Simulation summary

When Fe2IrCu (Cmmm, no. 65) is calculated with r²SCAN, the n(Fe 3d) per atom summed over filled states is 6.6, the centre of gravity of the occupied Fe 3d states with respect to the Fermi energy is -3.50 eV, the n(Ir 5d) per atom summed over filled states is 8.1, the centre of gravity of the occupied Ir 5d states with respect to the Fermi energy is -3.58 eV, the n(Cu 3d) per atom summed over filled states is 9.7 and the centre of gravity of the occupied Cu 3d states with respect to the Fermi energy is -3.28 eV. When ZrTa2Mo (Immm, no. 71) is calculated with r²SCAN, the n(Zr 4d) per atom summed over filled states is 3.0, the centre of gravity of the occupied Zr 4d states with respect to the Fermi energy is -1.75 eV, the n(Ta 5d) per atom summed over filled states is 4.0, the centre of gravity of the occupied Ta 5d states with respect to the Fermi energy is -1.75 eV, the n(Mo 4d) per atom summed over filled states is 5.4 and the centre of gravity of the occupied Mo 4d states with respect to the Fermi energy is -1.77 eV. When C16H16N4O3 (P-1) is calculated with r²SCAN+rVV10, the n(C 2p) per atom summed over filled states is 2.7, the occupied C 2p band centre relative to the VBM is -5.31 eV, the n(H 1s) per atom summed over filled states is 0.6, the occupied H 1s band centre relative to the VBM is -6.06 eV, the n(O 2p) per atom summed over filled states is 4.6 and the occupied O 2p band centre relative to the VBM is -4.65 eV. When Ca2(CO3)F2 (Pbcn) is calculated with r²SCAN, the n(C 2p) per atom summed over filled states is 1.4, the occupied C 2p band centre relative to the VBM is -5.71 eV, the n(O 2p) per atom summed over filled states is 4.9, the occupied O 2p band centre relative to the VBM is -2.77 eV, the n(F 2p) per atom summed over filled states is 5.8 and the occupied F 2p band centre relative to the VBM is -2.82 eV. When Y2Pt2Si3 (Cmcm, no. 63) is calculated with r²SCAN, the n(Y 4d) per atom summed over filled states is 2.3, the centre of gravity of the occupied Y 4d states with respect to the Fermi energy is -2.98 eV, the n(Pt 5d) per atom summed over filled states is 9.0, the centre of gravity of the occupied Pt 5d states with respect to the Fermi energy is -4.21 eV, the n(Si 3p) per atom summed over filled states is 2.9 and the centre of gravity of the occupied Si 3p states with respect to the Fermi energy is -3.97 eV. When Sr2NiPtIn4 (Amm2, no. 38) is calculated with r²SCAN, the n(In 5p) per atom summed over filled states is 2.4 and the centre of gravity of the occupied In 5p states with respect to the Fermi energy is -2.64 eV. We ran r²SCAN on RbCr5Se8 (C2/m) and found that its n(Rb 4p) per atom summed over filled states is 6.0, its occupied Rb 4p band centre relative to the VBM is -11.59 eV, its n(Cr 3d) per atom summed over filled states is 4.7, its occupied Cr 3d band centre relative to the VBM is -2.34 eV, its n(Se 4p) per atom summed over filled states is 4.7 and its occupied Se 4p band centre relative to the VBM is -3.00 eV. When Mg2HfTaN4 (P2/m) is calculated with r²SCAN, the n(Hf 5d) per atom summed over filled states is 2.2, the centre of gravity of the occupied Hf 5d states with respect to the Fermi energy is -5.40 eV, the n(Ta 5d) per atom summed over filled states is 2.9, the centre of gravity of the occupied Ta 5d states with respect to the Fermi energy is -5.18 eV, the n(N 2p) per atom summed over filled states is 4.5 and the centre of gravity of the occupied N 2p states with respect to the Fermi energy is -4.91 eV. We ran r²SCAN on CeAmS3 (Pnma) and found that its n(S 3p) per atom summed over filled states is 4.5 and its centre of gravity of the occupied S 3p states with respect to the Fermi energy is -2.89 eV. When Ba2LaZn6 (P6/mmm, no. 191) is calculated with r²SCAN, the n(Ba 5p) per atom summed over filled states is 6.0, the centre of gravity of the occupied Ba 5p states with respect to the Fermi energy is -13.74 eV, the n(La 5d) per atom summed over filled states is 2.7, the centre of gravity of the occupied La 5d states with respect to the Fermi energy is -1.74 eV, the n(La 4f) per atom summed over filled states is 0.2 and the centre of gravity of the occupied La 4f states with respect to the Fermi energy is -1.06 eV. We ran r²SCAN+rVV10 on C4H6CdClN2O4P (P-1, no. 2) and found that its n(Cd 4d) per atom summed over filled states is 10, its occupied Cd 4d band centre relative to the VBM is -6.15 eV, its n(C 2p) per atom summed over filled states is 2.8, its occupied C 2p band centre relative to the VBM is -5.19 eV, its n(P 3p) per atom summed over filled states is 1.3 and its occupied P 3p band centre relative to the VBM is -5.46 eV. We ran r²SCAN+rVV10 on Rb2TcBr5Cl (I4mm, no. 107) and found that its n(Rb 4p) per atom summed over filled states is 6.0, its occupied Rb 4p band centre relative to the VBM is -9.31 eV, its n(Tc 4d) per atom summed over filled states is 5.3, its occupied Tc 4d band centre relative to the VBM is -2.66 eV, its n(Br 4p) per atom summed over filled states is 5.4 and its occupied Br 4p band centre relative to the VBM is -1.62 eV. When SrNiSi3 (I4mm) is calculated with r²SCAN, the n(Ni 3d) per atom summed over filled states is 8.9, the centre of gravity of the occupied Ni 3d states with respect to the Fermi energy is -2.47 eV, the n(Si 3p) per atom summed over filled states is 3.0 and the centre of gravity of the occupied Si 3p states with respect to the Fermi energy is -3.67 eV. We ran r²SCAN on PbTa3(PO4)6 (R3, no. 146) and found that its n(Pb 6s) per atom summed over filled states is 1.4, its occupied Pb 6s band centre relative to the VBM is -5.89 eV, its n(Pb 6p) per atom summed over filled states is 0.9, its occupied Pb 6p band centre relative to the VBM is -5.94 eV, its n(Ta 5d) per atom summed over filled states is 2.3 and its occupied Ta 5d band centre relative to the VBM is -6.48 eV. When CoRh3Sb4 (Pm, no. 6) is calculated with r²SCAN, the n(Sb 5p) per atom summed over filled states is 3.2 and the centre of gravity of the occupied Sb 5p states with respect to the Fermi energy is -4.01 eV. We ran r²SCAN on Tb2CoGa8 (P4/mmm) and found that its n(Ga 4p) per atom summed over filled states is 1.9 and its centre of gravity of the occupied Ga 4p states with respect to the Fermi energy is -3.52 eV. We ran r²SCAN on Ce4Mg7Ge6 (C2/m, no. 12) and found that its n(Ge 4p) per atom summed over filled states is 3.8 and its centre of gravity of the occupied Ge 4p states with respect to the Fermi energy is -2.29 eV. When Pd8Zn2Bi (C2/m, no. 12) is calculated with r²SCAN, the n(Pd 4d) per atom summed over filled states is 9.4, the centre of gravity of the occupied Pd 4d states with respect to the Fermi energy is -2.64 eV, the n(Zn 3d) per atom summed over filled states is 10, the centre of gravity of the occupied Zn 3d states with respect to the Fermi energy is -7.10 eV, the n(Bi 6s) per atom summed over filled states is 1.7 and the centre of gravity of the occupied Bi 6s states with respect to the Fermi energy is -11.51 eV. We ran r²SCAN on Y2Cu2Ga3 (C2/m) and found that its n(Ga 4p) per atom summed over filled states is 2.5 and its centre of gravity of the occupied Ga 4p states with respect to the Fermi energy is -2.89 eV. We ran r²SCAN on CaAs2 (Cmcm, no. 63) and found that its n(As 4s) per atom summed over filled states is 1.8, its centre of gravity of the occupied As 4s states with respect to the Fermi energy is -10.84 eV, its n(As 4p) per atom summed over filled states is 3.8 and its centre of gravity of the occupied As 4p states with respect to the Fermi energy is -3.06 eV. When La2NiScSe5 (Cmc21, no. 36) is calculated with r²SCAN, the n(Se 4p) per atom summed over filled states is 4.6 and the centre of gravity of the occupied Se 4p states with respect to the Fermi energy is -3.40 eV. We ran r²SCAN on Sc6AsSe5 (C2/m) and found that its n(Se 4p) per atom summed over filled states is 4.8 and its centre of gravity of the occupied Se 4p states with respect to the Fermi energy is -5.15 eV. When Cm3SbO7 (Cmcm, no. 63) is calculated with r²SCAN, the n(Sb 5p) per atom summed over filled states is 1.1, the occupied Sb 5p band centre relative to the VBM is -5.55 eV, the n(O 2p) per atom summed over filled states is 4.9 and the occupied O 2p band centre relative to the VBM is -3.18 eV. When BaCu3Zn2 (P6/mmm, no. 191) is calculated with r²SCAN, the n(Ba 5p) per atom summed over filled states is 6.0, the centre of gravity of the occupied Ba 5p states with respect to the Fermi energy is -13.67 eV, the n(Cu 3d) per atom summed over filled states is 9.8, the centre of gravity of the occupied Cu 3d states with respect to the Fermi energy is -3.06 eV, the n(Zn 3d) per atom summed over filled states is 10 and the centre of gravity of the occupied Zn 3d states with respect to the Fermi energy is -7.51 eV.